Calculations on CdI2-type hafnium(IV) selenide (under biaxial strain of +1.5% in the (0001) plane) with LDA yield a strain energy per atom of 4.879 meV per atom and a mean in-plane stress (negative in compression) of 2.169 GPa. Calculations on 2H-gallium monosulfide (under uniaxial strain of +0.75% in the [1-100] direction) with PBE+D3(BJ) yield a strain energy per atom of 0.337 meV per atom and a uniaxial stress σ (positive in tension) of 0.756 GPa. Calculations on RhCuAl [Pmmm] with GGA-PBE (remark: doubtful: it includes the strain energy of another functional's geometry) yield a formation enthalpy of 0.1 eV per atom. Calculations on SnGe<sub>4</sub>Te<sub>5</sub> [Cm] ((001) in-plane biaxial strain of +2.4%, no out-of-plane cell relaxation) with GGA-PBE (remark: doubtful) yield a m<sub>h</sub>* (harmonic average over directions) of 0.151 m₀. Calculations on CrFe<sub>4</sub> [C2/m] (under uniaxial strain of +3.6% in the [001] direction) with GGA-PBEsol (remark: doubtful) yield a longest center-to-vertex distance in the Cr coordination polyhedron of 2.506 Å and an avg. transverse strain ε<sub>T</sub> of -0.853 %. With WC, we obtain for K<sub>2</sub>CdZnBi<sub>2</sub> [P-6m2] (remark: doubtful) a G<sub>Hill</sub> of 14.30 GPa, a polycrystalline Young's modulus (Hill) of 35.35 GPa, an elastic constant C<sub>11</sub> of 72.16 GPa, an elastic constant C<sub>12</sub> of 30.41 GPa, an elastic constant C<sub>13</sub> of 8.31 GPa and an elastic constant C<sub>33</sub> of 17.97 GPa. With HSE06@PBE, we obtain for a 2D form of Zr<sub>3</sub>Se<sub>4</sub>S<sub>2</sub> a calculated bandgap energy of 1.5 eV. Calculations on LiScCoH5 [P4/nmm] with GGA-PBE yield a calculated minimum direct band gap of 0.212 eV. Calculations on Mg<sub>3</sub>Zn<sub>2</sub>Cd<sub>3</sub>S<sub>8</sub> [Pm] with rSCAN (remark: doubtful: it includes the strain energy of another functional's geometry) yield a formation enthalpy of -1.2 eV per atom. With vdW-DF2, we obtain for TiOsP [P-62m] (under biaxial strain of -3% in the (10-10) plane) (remark: doubtful: the average over energy may be far from the value at the Fermi level itself, and can even change the other way) a N(E) within ~0.2 eV of E<sub>F</sub> of 0.774 states/eV per atom. Calculations on PbCaNb<sub>2</sub>O<sub>6</sub> [P4/mmm] with GGA-PBEsol yield a N(E) within ~0.2 eV of E<sub>F</sub> of 0.334 states/eV per atom. Calculations on ReRu<sub>3</sub> [P6<sub>3</sub>/mmc] (under biaxial strain of +2.25% in the (10-10) plane) with revPBE yield a N(E) within ~0.2 eV of E<sub>F</sub> of 0.741 states/eV per atom. Calculations on Cd<sub>3</sub>ZnS<sub>4</sub> [P-43m] (under biaxial strain of +1% in the (001) plane) with PET-OMat-S (machine-learned potential) yield an atomic volume of 25 A^3/atom. With GGA-PBEsol, we obtain for SiGe5N8 [Pm] (+0.75% biaxial strain in the (010) plane) (remark: doubtful) a m<sub>h</sub>* (harmonic average over directions) of 4.078 m₀. Calculations on Ti<sub>2</sub>VCN<sub>2</sub> [C2/m] with GGA-PBE yield a N(E) within ~0.4 eV of E<sub>F</sub> of 0.435 states/eV per atom. With GGA-PBEsol, we obtain for Cd<sub>2</sub>MgS<sub>3</sub> [P3m1] (under biaxial strain of +1.2% in the (0001) plane) an atomic volume of 24 A^3/atom. With LDA, we obtain for Mg<sub>4</sub>P<sub>2</sub>Se [P4/mmm] a N(E) within ~0.2 eV of E<sub>F</sub> of 0.426 states/eV per atom. Calculations on TlCuO [Cmcm] with GGA-PBEsol (remark: doubtful) yield a b lattice parameter of 7.413 Å. Calculations on InAlP<sub>2</sub> [P-4m2] with r²SCAN yield an atomic volume of 23 A^3/atom. With GGA-PBEsol, we obtain for KLaC<sub>2</sub>O<sub>6</sub> [Cm] an atomic volume of 13 A^3/atom. With rigid-ion Morse (force field), we obtain for GeTiO<sub>4</sub> [F-43m] an isotropic aggregate V<sub>P</sub> of 7.808 km/s, a transverse elastic wave velocity in the polycrystal of 3.515 km/s and a θ<sub>D</sub> from elastic constants of 421.1 K. Calculations on Mg<sub>3</sub>ZnO<sub>4</sub> [Cmmm] (under biaxial strain of +1.2% in the (001) plane) with rigid-ion Morse (force field) yield an atomic volume of 10 A^3/atom. Calculations on W2Mo2S7Se [P3m1] (+1% biaxial strain in the (0001) plane) with LDA yield a calculated bandgap energy of 0.4 eV. Calculations on Mg<sub>2</sub>PI [P3m1] with GGA-PBE yield an atomic volume of 26 A^3/atom.